Computed values

1. trigonal CHfNbSn (11-20) (space group P-3m1, no. 164), 8.2 Å thick: hybrid DFT (HSE06) (remark: doubtful: it includes the strain energy of another functional's geometry) surface energy per unit area 2.2 J m⁻²
2. V3Se4 (space group C2/m), (110) surface, 9.6 Å film: DFT (r2SCAN) (remark: not the ground state) surface energy per unit area 0.8 J m⁻²
3. rhombohedral CoPt2Rh (10-10) (space group R-3m, no. 166), 7.8 Å thick: DFT-LDA (remark: doubtful: it includes the strain energy of another functional's geometry) surface energy per unit area 2.8 J m⁻²
4. CaZn4Al2 (space group I4/mmm), (101) surface, 8.2 Å film: optB86b-vdW (remark: doubtful: it includes the strain energy of another functional's geometry) surface energy per unit area 0.9 J m⁻²
5. orthorhombic Na2PtS2 (1 0 0) (space group Cmc21, no. 36), 5.3 Å thick: DFT (r2SCAN) surface energy per unit area 1.2 J m⁻²
6. ScCuB (space group Cmcm), (100) surface, 3.4 Å film: DFT (PBEsol) surface energy per unit area 2.2 J m⁻²
7. CrB-type GeY (1 1 0), 15.8 Å thick: optB88-vdW (remark: doubtful: it includes the strain energy of another functional's geometry) surface energy per unit area 1.6 J m⁻²
8. orthorhombic Ag2AsSe3 (0 1 0) (space group Imm2, no. 44), 6.0 Å thick: BLYP (remark: doubtful: it includes the strain energy of another functional's geometry) surface energy per unit area 0.1 J m⁻²
9. Ti5Mo (space group P-1), (110) surface, 5.3 Å film: r2SCAN+SOC surface energy per unit area 2.3 J m⁻²
10. tetragonal magnesium telluride (1 0 0) (space group P42/mnm, no. 136), 3.9 Å thick: WC (remark: doubtful: it includes the strain energy of another functional's geometry) surface energy per unit area 0.3 J m⁻²
11. IrAu8 (space group I4/mmm), (110) surface, 18.2 Å film: DFT (PBEsol) surface energy per unit area 1.2 J m⁻²
12. Sc5PtAu4 (space group P4/mmm), (110) surface, 4.7 Å film: DFT (r2SCAN) surface energy per unit area 1.2 J m⁻²
13. Ti6C2N (space group P42/mnm), (100) surface, 7.4 Å film: DFT (PBEsol) surface energy per unit area 3.0 J m⁻²
14. hexagonal LiO2Ta (11-20) (space group P63/mmc, no. 194), 7.2 Å thick: hybrid DFT (HSE06) (remark: doubtful: it includes the strain energy of another functional's geometry) surface energy per unit area 2.4 J m⁻²
15. Sr2PdAg (space group P4/mmm), (110) surface, 7.9 Å film: HISS (remark: doubtful: it includes the strain energy of another functional's geometry) surface energy per unit area 0.5 J m⁻²
16. trigonal S3Sc2Y (10-10) (space group P-3m1, no. 164), 6.4 Å thick: DFT-LDA (remark: doubtful: it includes the strain energy of another functional's geometry) surface energy per unit area 1.6 J m⁻²